RhCu2 (P-3m1) was studied in BEEF-vdW, where its formation energy equals 0.03 eV/atom.
Within PET-OMat-S+D3(BJ) (machine-learned potential), BaAg2HfSe3S (P1) is found to have a formation energy of -1.03 eV/atom.
iron disilicide (Fm-3m, No. 225) (under biaxial strain of -1% in the (111) plane) was studied in LDA, where its density of states within about 0.2 eV of the Fermi level equals 0.823 states/eV per atom, its mean Fermi velocity equals 4.207 10⁵ m/s, its energy relative to the unstrained cell equals 1.494 meV/atom and its mean in-plane stress, positive in tension equals -1.808 GPa.
YScPdZn (Amm2) was studied in HSE06, where its density of states within about 0.2 eV of the Fermi level equals 0.707 states/eV per atom and its mean Fermi velocity equals 3.688 10⁵ m/s.
Within LDA, CuAg2SbS4 (I-42m, No. 121) is found to have a volume of 21.1 Å³/atom.
Within optB86b-vdW, Cd4Bi (P-3m1) is found to have a density of states within about 0.2 eV of the Fermi level of 0.393 states/eV per atom.
ordered ZnSiAs1.5P0.5 (C2, No. 5) was studied in PBEsol, where its highest zone-centre vibration of the computed cell equals 451.5 cm⁻¹ and its energy of mixing from ZnSiP2 and ZnSiAs2 in the I-42d structure equals 3.331 meV/atom.
VCu2AuSe4 (P-42m, No. 111) was studied in PBEsol, where its formation energy equals -0.39 eV/atom.